Calculated properties

theta-Al2O3 in C2/m, Mn migration by the interstitial mechanism, path: the lowest for long-range travel along one line, charge +2
functional: DFT (r2SCAN)
remark: a rival form or path lies close; the supercell may bias an open shell's anisotropy; it may have changed its form; not checked against measurements
diffusion barrier at -2% equibiaxial strain in the (001) plane: 1.155 eV